Calculated properties

Calculations on a Ga atom (bonded to 4 O; to 5 O without the defect; 3.42 Å from the defect) at an O vacancy holding two H (charge +2; as one H on metal and a hydroxyl; the missing O was bonded to 1 In, 1 Ga and 2 Zn; nearest metals Ga at 1.8 Å, In at 2.1 Å, Zn at 2.4 Å, Zn at 2.5 Å and In at 3.5 Å) in amorphous InGaZnO4 (cooled at 270 K/ps) with HSE06 on r2SCAN geometries (remark: such values missed their lab check; a learned potential made the glass; the sign means little, as η is near 1) yield a ⁷¹Ga C_Q of -22.1 MHz.